- AcBr2I (Cmcm), neutral Br vacancy, 24-atom cell, from the pure elements: SCAN (remark: doubtful: it includes the strain energy of another functional's geometry) formation energy E_f 4.00 eV
- Ti₂SiAsTe₂, neutral As_Ti in a sheet, 24-atom simulation cell: HISS (remark: doubtful) electron work function 4.75 eV
- SnV₂(100) slab (I4/mmm, tetragonal), 6.5 Å slab: DFT (r2SCAN) (remark: doubtful) density of electronic states g(E) within roughly 0.2 eV on either side of the Fermi level 0.870 states/eV per atom
- Au₂PtMg₃(101) slab (P4/mmm, tetragonal), 12.1 Å slab: BEEF-vdW (remark: doubtful) density of electronic states g(E) within roughly 0.2 eV on either side of the Fermi level 0.321 states/eV per atom
- Fe6AlGe (P-6m2), neutral Al-on-Fe antisite (site 2 of 2), 24-atom cell, from the pure elements: hybrid DFT (HSE06) (remark: doubtful: it includes the strain energy of another functional's geometry) formation energy E_f -0.11 eV
- Sn3Ge2Si (Cm): PET-OMAD-S (machine-learned potential) Debye characteristic temperature from elastic data 240.6 K
- CdSbO2F (P21/m): rVV10 cell volume per atom 16.0 Å3/atom
- Pt₇Nb (P1̄, triclinic): PBEsol+DMFT highest long-lived on-site d-electron moment in the paramagnetic (PM) phase 0.048 μ_B, maximum equal-time d-shell moment 1.692 μ_B, quasiparticle mass renormalization 1.007